- Mg2 Pb2 S5 Sn1 in #160, at 1 GPa: PET-MAD-S 1.6 (machine-learned potential) softest optical mode frequency at q = 0 (negative if unstable) 37.12 cm^-1